When CrVO₄ (space group Cmmm) (-1% [001] uniaxial strain) is calculated with SevenNet-l3i5 (machine-learned potential), the energy relative to the unstrained cell is 0.827 meV/atom and the uniaxial stress, positive in tension is -2.610 GPa.

We ran DFT (r2SCAN) on CrNbF₆ (space group I4/mmm) (ε_biax = +3% in the (001) plane) and found that its net moment is 0.38 μB/atom.

When BaPbTi2O6 (space group Amm2) is calculated with DFT (PBEsol), the volume is 12.5 Å³/atom.

We ran SevenNet-l3i5+D3(BJ) (machine-learned potential) on LaYAl₂O₆ (space group R32) (-1% [0001] uniaxial strain) and found that its energy relative to the unstrained cell is 1.073 meV/atom and its uniaxial stress, positive in tension is -3.264 GPa.

We ran optB88-vdW on a two-dimensional structure of NbMoSe₄ and found that its density of states within about 0.2 eV of the Fermi level is 0.681 states/eV per atom.

We ran HSE06@PBE on KTaO₃ (space group Cmcm) and found that its computed band gap is 5.86 eV. In experiments on KTaO3 (perovskite, Pm-3m), the band gap is 3.6 eV.

We ran PET-OMat-S (machine-learned potential) on ordered NbAs₀.₂₅P₀.₇₅ (space group Pmm2) and found that its shear modulus (Hill average) is 100.5 GPa, its Young's modulus (Hill average) is 253.2 GPa, its Poisson's ratio (Hill average) is 0.261, its longitudinal speed of sound in a polycrystal is 6.781 km/s, its transverse speed of sound in a polycrystal is 3.858 km/s and its elastic Debye temperature is 500.6 K.

We ran LAK on Sc₂S₂Se (space group P-3m1) and found that its hole mass (harmonic mean over directions) is 1.153 m_e.

When In₂SiGeO₇ (space group Cm) (lattice parameters set to Y₂SiGeO₇ values) is calculated with AM05, the computed band gap is 1.68 eV.

We ran HSEsol on a sheet of BiScSeTe2 (+4.8% uniaxial strain along a shortest lattice vector) and found that its computed smallest direct gap is 1.422 eV.

We ran DFT (PBE) on Y₂CdP₂Br₂ (space group R3m) and found that its energy of formation is -1.20 eV/atom.

When ScAlN2 (space group R-3m) is calculated with DFT (LDA), the computed band gap is 0.58 eV.

We ran DFT (PBEsol) on ordered Cd₀.₅Hg₀.₅Se (space group P3m1) and found that its energy of formation is -0.40 eV/atom.

When Hf₂ZrSSe₅ (space group P3m1) (ε_biax = -0.8% in the (0001) plane) is calculated with DFT (LDA), the volume is 22.7 Å³/atom.

When BSbO₄ (space group I4₁/amd) is calculated with DFT (r2SCAN), the volume is 9.0 Å³/atom.

When ordered Hf₀.₂₅Zr₀.₇₅O₂ (space group C2/c) is calculated with DFT (PBE) (remark: doubtful), the hole mass (harmonic mean over directions) is 1.592 m_e.